| crystal | space group | system | method | V/N [Å³/atom] |
|---|---|---|---|---|
| Hf2ZrCrN4 | Pmmm | - | MS1 | 11.1 |
| hexagonal InPbSb | P6_3mc | -3% isotropic strain within the (0001) plane | DFT (PBEsol) | 29.5 |